Calculated properties

compound & theory & remark & result \\
\hline
a single Cu adatom on graphene under 3% of biaxial tension & r2SCAN+rVV10 & - & distance to the nearest C atom (at the easiest hop's saddle) 2.02 Å; height above the clean surface's outermost atom (at the easiest hop's saddle) 2.09 Å; Bader charge (at the easiest hop's saddle) 0.17 e; magnitude of its Hirshfeld spin moment (at the easiest hop's saddle) 0.70 μB \\
SiBr2 adsorbed on Si-terminated TiSi(210) (axes b < c < a) & optB88-vdW//rev-vdW-DF2 & the same calculation in rev-vdW-DF2 missed its lab check on binding energies & harmonic free energy of adsorption at 10 Pa (200 °C) -1.32 eV; harmonic free energy of adsorption at 10 Pa (300 °C) -1.06 eV; harmonic free energy of adsorption at 10 Pa (400 °C) -0.80 eV \\